[PW6B95-D3(BJ)//ωB97X-D3(BJ)] gas-phase RhF6 + AlH3 ligand-exchange product complex before dissociation into RhHF5 and AlH2F, quartet electronic state (remark: not checked against measurements): enthalpy minus the summed enthalpies of the isolated reactants, all at 298 K = -636.6 kJ/mol
[PBE0-D3(BJ) on r2SCAN+rVV10 geometries] amorphous Si3N4, reaction Si-N + NH3 → Si-NH2 + H-N of one molecule with one Si-N bond, at one 1.8 Å bond picked for a low transition state, with the attacked Si bonded to 4 N, and the leaving N to 3 Si at angles of 114° and 115° to the bond (remark: barely checked against measurements; a learned potential made the glass; other bonds change too; probably about 0.2 eV too low, to judge by coupled cluster on molecules; the attacked bond doesn't fully break): saddle-point energy (isolated molecule + pristine glass taken as zero) = 0.78 eV